Calculated properties

TaNiRhCu (I-4m2)
functional: r²SCAN
volume: 13.2 Å³/atom

strontium aluminum oxide Sr3AlO (No. 221)
functional: r²SCAN+rVV10
elastic constant (C11): 75.9 GPa
elastic constant (C12): 28.9 GPa
elastic constant (C44): 36.4 GPa

cubic cesium cadmium chloride
functional: r²SCAN+rVV10
mean Bader basin volume (Cs): 36.6 Å³
mean Bader basin volume (Cd): 15.4 Å³
mean Bader basin volume (Cl): 30.0 Å³

CdAm6Si2S14 (No. 143)
functional: r²SCAN
states at the Fermi level per eV per atom of its element (Cd 4d): 0.022
states at the Fermi level per eV per atom of its element (Am 6d): 0.050
states at the Fermi level per eV per atom of its element (Am 5f): 1.23
states at the Fermi level per eV per atom of its element (Si 3p): 0.007
states at the Fermi level per eV per atom of its element (S 3p): 0.18

PaIrAl5 intermetallic (No. 123)
functional: r²SCAN
plasma frequency: 3.90 eV
rms Fermi velocity: 3.97 ×10⁵ m/s
resistivity times mean free path: 14.0 ×10⁻¹⁶ Ω m²
lowest plasma frequency: 2.05 eV
highest plasma frequency: 4.55 eV
resistivity times mean free path along best axis: 10.7 ×10⁻¹⁶ Ω m²

Cs2HgGeCl6 (No. 225)
functional: r²SCAN+rVV10
distance to the next valence band: 1.76 eV

CaHfPd2 (P4/mmm)
functional: r²SCAN
nearest neighbours (Hf–Pd): 2.79 Å
nearest neighbours (Ca–Pd): 3.19 Å

WPt5 intermetallic (No. 65)
functional: r²SCAN
mean Bader charge (W): 1.47 e
mean Bader charge (Pt): -0.29 e

cesium manganese indium fluoride Cs2Mn3InF12 (No. 166)
functional: r²SCAN+U
field gradient's asymmetry (In): 0.00
quadrupole coupling size (In): 69.7 MHz
highest NQR line (In): 11.6 MHz

Y5ScZn6 intermetallic (No. 65)
functional: r²SCAN
volume: 21.9 Å³/atom

calcium rhodium fluoride CaRhF6 (No. 148)
functional: r²SCAN
mean Bader basin volume (Ca): 12.1 Å³
mean Bader basin volume (Rh): 10.4 Å³
mean Bader basin volume (F): 15.6 Å³

SrCaZnSbAs (No. 36)
functional: r²SCAN+rVV10
elastic constant (C11): 112 GPa
elastic constant (C12): 37.6 GPa
elastic constant (C13): 19.7 GPa
elastic constant (C22): 87.7 GPa
elastic constant (C23): 20.0 GPa
elastic constant (C33): 84.9 GPa